MnHfO₃ (space group R3c) by GGA-PBE (remark: not the ground state; doubtful) -> electron effective mass 2.85 m_e
InGaN2 (space group Cm), +1.8% shear strain between [100] and [010] by GGA-PBEsol -> electron effective mass 0.06 m_e
Na₂H₄NiSe₂O₁₀ (space group P1̄), biaxially strained by -2% in the (100) plane by GGA-PBE (remark: doubtful: the differences between the cells may be largely numerical noise or rounding) -> electron effective mass 4.15 m_e
In2Al3As5 (space group C2), +2% biaxial strain in the (001) plane by GGA-PBE -> electron effective mass 0.05 m_e
CdSnO₂ (space group P4mm) by PBE+rVV10L -> electron effective mass 0.40 m_e
K4NaAgCl6 (space group Cmmm), +3.38% shear strain between [010] and [001] by GGA-PBE -> electron effective mass 0.52 m_e
spinel manganese gallium oxide by optB86b-vdW+U -> electron effective mass 0.28 m_e
ordered Ba₀.₅Ca₀.₅TiO₃ (space group P4/mmm), uniaxially strained by +1% along [110] by rVV10 -> electron effective mass 0.61 m_e
Ca3Ti2SnO9 (space group Amm2) by LAK -> electron effective mass 1.07 m_e
GaAlN2 (space group P3m1) by GGA-PBE -> electron effective mass 0.25 m_e
K2CuAs (space group Cmcm), -0.75% biaxial strain in the (001) plane by GGA-PBE -> electron effective mass 0.28 m_e
PbTi₂SnO₆ (space group P4mm), biaxially strained by +0.75% in the (110) plane by r2SCAN meta-GGA (remark: doubtful) -> electron effective mass 1.06 m_e
SnSi₅C₆ (space group Cm) by revPBE -> electron effective mass 0.30 m_e
Sr₂PbTiO₆ (space group P4/mmm) by r2SCAN meta-GGA -> electron effective mass 0.22 m_e
ordered Mg₀.₂₅Cd₀.₅Zn₀.₂₅S (space group P3m1), uniaxially strained by -0.8% along [112̄0] by DFT-LDA -> electron effective mass 0.15 m_e
ScGaZnO4 (space group R3m), -4.5% uniaxial strain along [11-20] by GGA-PBE -> electron effective mass 0.33 m_e
GaInO₃ (space group R3c), biaxially strained by +1.5% in the (0001) plane by GGA-PBE -> electron effective mass 0.15 m_e
Na₂SnSe₃ (space group P1̄) by DFT-LDA -> electron effective mass 0.20 m_e
Y₃TaO₇ (space group C222₁), uniaxially strained by -2% along [010] by optB88-vdW -> electron effective mass 1.20 m_e
KCdCO3F (space group P-6m2) by vdW-DF-cx -> electron effective mass 0.41 m_e
TiSi2O6 (space group C2) by GGA-PBE (remark: doubtful) -> electron effective mass 5.11 m_e
SrPbSnTiO6 (space group I-4), -1.5% biaxial strain in the (100) plane by GGA-PBE (remark: doubtful) -> electron effective mass 0.68 m_e
Zr₂Sn₃S₅Se₅ (space group P3m1) by rev-vdW-DF2 -> electron effective mass 0.61 m_e
CSi2O6 (space group C222) by GGA-PBEsol -> electron effective mass 0.54 m_e